Cr4BC in I422, (001)-plane biaxial strain: -0.8% by M11-L => density of states within about 0.2 eV of the Fermi level 0.738 states/eV per atom
Fe3Pt2Pd3 in P-4m2, on the lattice of Fe3Pt2Ni3 by revTPSS => computed band gap 0.00 eV
Hf3V4N7 in C2/m, lattice parameters set to Hf3Nb4N7 values by DFT (PBEsol) => bulk modulus 149 GPa
ScInTeS5 in P1, lattice parameters set to InGaTeS5 values by DFT (PBEsol) => mean distance to the nearest neighbour 2.400 Å, mean distance from the Sc site to its 4 nearest neighbours 2.443 Å